Simulation summary

formula; symmetry; theory; remark; energy of mixing from TiPt3Si3Ge and TiPd3Si3Ge in the Pm structure [meV/atom]
TiPd2PtSi3Ge; Pm; GGA-PBE; doubtful: it includes the strain energy of another functional's geometry; 17.73